Simulation summary

At the r2SCAN+rVV10 level, CsAg2BiS3 [P21/c] shows a magnitude of C_Q(Bi) of 49.0 MHz and a position of the highest-frequency peak in the bismuth NQR spectrum of 7.89 MHz.
According to r2SCAN, Ni3ZnGa2 [P4/mmm] has a magnitude of C_Q(Ga) of 1.67 MHz and a position of the highest-frequency peak in the gallium NQR spectrum of 0.835 MHz.
According to r2SCAN, Sc4CoNi2Zn [R-3m] has a magnitude of C_Q(Ni) of 0.400 MHz, a position of the highest-frequency peak in the nickel NQR spectrum of 0.200 MHz, a zinc electric field gradient (V_zz) of -0.94 ×10²¹ V/m², a (V_xx − V_yy)/V_zz at the Zn site of 0.00, a magnitude of C_Q(Zn) of 2.76 MHz and a position of the highest-frequency peak in the zinc NQR spectrum of 0.828 MHz.
At the r2SCAN+rVV10 level, KMgBi [P4/nmm] shows a magnitude of C_Q(Mg) of 0.810 MHz, a position of the highest-frequency peak in the magnesium NQR spectrum of 0.243 MHz, a bismuth electric field gradient (V_zz) of 6.39 ×10²¹ V/m², a (V_xx − V_yy)/V_zz at the Bi site of 0.00, a magnitude of C_Q(Bi) of 65.2 MHz and a position of the highest-frequency peak in the bismuth NQR spectrum of 10.9 MHz.
According to r2SCAN, Sc2Ir5B2P [P4/mbm] has a magnitude of C_Q(B) of 0.483 MHz, a position of the highest-frequency peak in the boron NQR spectrum of 0.245 MHz, a phosphorus electric field gradient (V_zz) of -1.29 ×10²¹ V/m² and a (V_xx − V_yy)/V_zz at the P site of 0.00.
At the r2SCAN level, BaMg2FeH8 [P-3m1] shows a magnitude of C_Q(Mg) of 2.05 MHz, a position of the highest-frequency peak in the magnesium NQR spectrum of 0.615 MHz, an iron electric field gradient (V_zz) of -0.57 ×10²¹ V/m² and a (V_xx − V_yy)/V_zz at the Fe site of 0.00.
At the r2SCAN level, Ba2Pd4InGe [P-3m1] shows a magnitude of C_Q(In) of 308 MHz, a position of the highest-frequency peak in the indium NQR spectrum of 51.3 MHz, a germanium electric field gradient (V_zz) of 8.04 ×10²¹ V/m², a (V_xx − V_yy)/V_zz at the Ge site of 0.00, a magnitude of C_Q(Ge) of 38.1 MHz and a position of the highest-frequency peak in the germanium NQR spectrum of 6.35 MHz.
According to r2SCAN, NbNi6Sb [Pmm2] has a magnitude of C_Q(Sb) of 19.7 MHz and a position of the highest-frequency peak in the antimony NQR spectrum of 5.78 MHz.
At the r2SCAN level, Cs2BaBe2F8 [R-3m] shows a magnitude of C_Q(Ba) of 77.1 MHz, a position of the highest-frequency peak in the barium NQR spectrum of 38.5 MHz, a beryllium electric field gradient (V_zz) of -0.079 ×10²¹ V/m², a (V_xx − V_yy)/V_zz at the Be site of 0.00, a magnitude of C_Q(Be) of 0.101 MHz and a position of the highest-frequency peak in the beryllium NQR spectrum of 0.051 MHz.
According to r2SCAN, Mg2PdZn2 [C2/c] has a magnitude of C_Q(Pd) of 52.3 MHz, a position of the highest-frequency peak in the palladium NQR spectrum of 14.3 MHz, a zinc electric field gradient (V_zz) of 5.70 ×10²¹ V/m², a (V_xx − V_yy)/V_zz at the Zn site of 0.38, a magnitude of C_Q(Zn) of 16.8 MHz and a position of the highest-frequency peak in the zinc NQR spectrum of 4.91 MHz.
At the r2SCAN level, domeykite (Cu3As) shows a magnitude of C_Q(As) of 39.5 MHz and a position of the highest-frequency peak in the arsenic NQR spectrum of 19.8 MHz.
At the r2SCAN level, LaNiCN [P4/nmm] shows a magnitude of C_Q(Ni) of 9.66 MHz, a position of the highest-frequency peak in the nickel NQR spectrum of 4.83 MHz, a carbon electric field gradient (V_zz) of -1.03 ×10²¹ V/m², a (V_xx − V_yy)/V_zz at the C site of 0.00, a nitrogen electric field gradient (V_zz) of 2.04 ×10²¹ V/m² and a (V_xx − V_yy)/V_zz at the N site of 0.00.
According to r2SCAN, Na2LiZnCl5 [Cmc21] has a magnitude of C_Q(Zn) of 6.42 MHz and a position of the highest-frequency peak in the zinc NQR spectrum of 1.92 MHz.
According to r2SCAN+rVV10, C12H24Cl2CuMn2N4O8 [P-1] has a magnitude of C_Q(Mn) of 41.5 MHz, a position of the highest-frequency peak in the manganese NQR spectrum of 12.5 MHz, a chlorine electric field gradient (V_zz) of 3.04 ×10²¹ V/m², a (V_xx − V_yy)/V_zz at the Cl site of 0.78, a magnitude of C_Q(Cl) of 6.00 MHz and a position of the highest-frequency peak in the chlorine NQR spectrum of 3.29 MHz.
According to r2SCAN, La5Al2Bi [I4/mcm] has a magnitude of C_Q(Bi) of 7.36 MHz and a position of the highest-frequency peak in the bismuth NQR spectrum of 1.23 MHz.
At the r2SCAN level, Tm3Mg2Al2 [Cmmm] shows a magnitude of C_Q(Al) of 7.39 MHz and a position of the highest-frequency peak in the aluminum NQR spectrum of 2.20 MHz.
At the r2SCAN+rVV10 level, Rb2AgInAs2 [Ibam] shows a magnitude of C_Q(As) of 50.0 MHz and a position of the highest-frequency peak in the arsenic NQR spectrum of 25.0 MHz.
At the r2SCAN level, NiPt5Zn2 [Pbam] shows a magnitude of C_Q(Zn) of 3.13 MHz and a position of the highest-frequency peak in the zinc NQR spectrum of 0.883 MHz.
According to r2SCAN, HfTiMn2 [P4/mmm] has a magnitude of C_Q(Ti) of 3.30 MHz, a position of the highest-frequency peak in the titanium NQR spectrum of 0.706 MHz, a manganese electric field gradient (V_zz) of -1.46 ×10²¹ V/m², a (V_xx − V_yy)/V_zz at the Mn site of 0.66, a magnitude of C_Q(Mn) of 11.6 MHz and a position of the highest-frequency peak in the manganese NQR spectrum of 3.26 MHz.
At the r2SCAN level, Nb2VB6 [P6/mmm] shows a magnitude of C_Q(V) of 1.71 MHz, a position of the highest-frequency peak in the vanadium NQR spectrum of 0.365 MHz, a boron electric field gradient (V_zz) of -0.28 ×10²¹ V/m², a (V_xx − V_yy)/V_zz at the B site of 0.49, a magnitude of C_Q(B) of 0.270 MHz and a position of the highest-frequency peak in the boron NQR spectrum of 0.140 MHz.
At the r2SCAN+rVV10 level, CaAcInBr6 [P-31c] shows a magnitude of C_Q(Br) of 57.8 MHz and a position of the highest-frequency peak in the bromine NQR spectrum of 29.9 MHz.
According to r2SCAN, MoIrGa [I4mm] has a magnitude of C_Q(Ga) of 22.4 MHz and a position of the highest-frequency peak in the gallium NQR spectrum of 11.2 MHz.
At the r2SCAN level, Ca8CuZn2 [Cm] shows a magnitude of C_Q(Zn) of 5.20 MHz and a position of the highest-frequency peak in the zinc NQR spectrum of 1.51 MHz.
At the r2SCAN+U level, Ca2MnSbO6 [P21/m] shows a magnitude of C_Q(Sb) of 158 MHz and a position of the highest-frequency peak in the antimony NQR spectrum of 43.0 MHz.
According to r2SCAN+rVV10, RbBiSeS [R3m] has a magnitude of C_Q(S) of 3.15 MHz and a position of the highest-frequency peak in the sulfur NQR spectrum of 1.58 MHz.
At the r2SCAN level, La2RuRhB2N2 [P-4m2] shows a magnitude of C_Q(B) of 1.42 MHz, a position of the highest-frequency peak in the boron NQR spectrum of 0.717 MHz, a nitrogen electric field gradient (V_zz) of -0.84 ×10²¹ V/m², a (V_xx − V_yy)/V_zz at the N site of 0.32, a magnitude of C_Q(N) of 0.416 MHz and a position of the highest-frequency peak in the nitrogen NQR spectrum of 0.345 MHz.
At the r2SCAN level, Y3MgIr2PdZn2 [Amm2] shows a magnitude of C_Q(Pd) of 104 MHz, a position of the highest-frequency peak in the palladium NQR spectrum of 27.6 MHz, a zinc electric field gradient (V_zz) of -1.62 ×10²¹ V/m², a (V_xx − V_yy)/V_zz at the Zn site of 0.23, a magnitude of C_Q(Zn) of 4.79 MHz and a position of the highest-frequency peak in the zinc NQR spectrum of 1.42 MHz.
According to r2SCAN, EuNi2Ga3 [Cmcm] has a magnitude of C_Q(Ni) of 6.66 MHz and a position of the highest-frequency peak in the nickel NQR spectrum of 3.60 MHz.
According to r2SCAN, Sc2ZnGa2 [P4/mbm] has a magnitude of C_Q(Zn) of 0.616 MHz, a position of the highest-frequency peak in the zinc NQR spectrum of 0.185 MHz, a gallium electric field gradient (V_zz) of -9.03 ×10²¹ V/m², a (V_xx − V_yy)/V_zz at the Ga site of 0.40, a magnitude of C_Q(Ga) of 37.3 MHz and a position of the highest-frequency peak in the gallium NQR spectrum of 19.2 MHz.
At the r2SCAN level, EuMn4Al8 [I4/mmm] shows a magnitude of C_Q(Mn) of 48.7 MHz and a position of the highest-frequency peak in the manganese NQR spectrum of 14.5 MHz.
According to r2SCAN, Ba2Ag4Sn3Sb [P-4m2] has a magnitude of C_Q(Sb) of 244 MHz and a position of the highest-frequency peak in the antimony NQR spectrum of 73.2 MHz.
According to r2SCAN+U, KVOF3 [Pnma] has a magnitude of C_Q(O) of 1.39 MHz and a position of the highest-frequency peak in the oxygen NQR spectrum of 0.388 MHz.